Computed values

Formula	Space group	Functional	G_Hill [GPa]	Young's modulus (Voigt–Reuss–Hill average) [GPa]	Elastic stiffness constant C11 [GPa]	Elastic stiffness constant C12 [GPa]	Elastic stiffness constant C13 [GPa]	Elastic stiffness constant C33 [GPa]
CdHgZnSe3	No. 156	PET-MAD-S 1.6 (machine-learned potential)	17.70	47.58	76.01	37.26	34.90	92.82